## Sc2WC3 (space group C2/m)
r²SCAN results
density: 7.47 g/cm³
energy above competing phases: 0 meV/atom
cohesive energy: 7.03 eV/atom
states at Fermi level: 0.14 per eV per atom

## Bi2MgCo2O8 (space group C2/m)
r2SCAN+U results
density: 7.09 g/cm³
energy above competing phases: 164 meV/atom

## copper titanium telluride Cu2TiTe4 (space group I-42m, #121)
r2SCAN+rVV10 results
density: 5.79 g/cm³
cohesive energy: 3.56 eV/atom
states at Fermi level: 0.378 per eV per atom

## Ba3Zn2Ga4 (space group Cmmm)
r²SCAN results
density: 5.27 g/cm³
cohesive energy: 2.70 eV/atom
states at Fermi level: 0.63 per eV per atom

## Ge6La3N11 (space group P4bm, #100)
r²SCAN results
density: 5.89 g/cm³
cohesive energy: 5.09 eV/atom

## Fe2CoNi intermetallic (space group Fm-3m, #225)
r²SCAN results
density: 8.29 g/cm³
energy above competing phases: 90 meV/atom
cohesive energy: 4.75 eV/atom
states at Fermi level: 1.29 per eV per atom

## Sc2Tc3Ru intermetallic (space group P6_3/mmc, #194)
r²SCAN results
density: 8.09 g/cm³
energy above competing phases: -6 meV/atom
cohesive energy: 5.89 eV/atom
states at Fermi level: 1.03 per eV per atom

## calcium praseodymium germanide Ca3PrGe4 (space group Pmm2, #25)
MS2 results
density: 4.67 g/cm³
states at Fermi level: 0.50 per eV per atom

## strontium hafnium tin sulfide SrHfSnS4 (space group Pnma, #62)
r2SCAN+rVV10 results
density: 5.28 g/cm³
energy above competing phases: 26 meV/atom
cohesive energy: 5.12 eV/atom

## Li3Ag5Si4P8 (space group P1)
r²SCAN results
density: 4.21 g/cm³
energy above competing phases: 7 meV/atom
cohesive energy: 3.54 eV/atom

## rhodium tin silicide Rh5SnSi2 (space group I4/mcm, #140)
GGA-PBEsol results
density: 10.13 g/cm³
energy above competing phases: 95 meV/atom
states at Fermi level: 0.45 per eV per atom

## BCu2PmS4 (space group I-42m, #121)
r²SCAN results
density: 5.05 g/cm³
energy above competing phases: 24 meV/atom

## sodium lithium carbide NaLiC12 (space group P-6m2, #187)
r²SCAN results
density: 2.21 g/cm³
energy above competing phases: 11 meV/atom
cohesive energy: 6.72 eV/atom
states at Fermi level: 0.17 per eV per atom

## As4CdGa2Si (space group I-42m, #121)
r2SCAN+rVV10 results
density: 5.21 g/cm³
energy above competing phases: 11 meV/atom
cohesive energy: 3.36 eV/atom

## Sc4RuGa3 intermetallic (space group P4/mmm, #123)
r²SCAN results
density: 5.62 g/cm³
energy above competing phases: 11 meV/atom
cohesive energy: 4.55 eV/atom
states at Fermi level: 0.35 per eV per atom

## iridium germanide IrGe2 (space group Cmce, #64)
r2SCAN+rVV10 results
density: 11.48 g/cm³
energy above competing phases: 36 meV/atom
cohesive energy: 5.47 eV/atom
states at Fermi level: 0.33 per eV per atom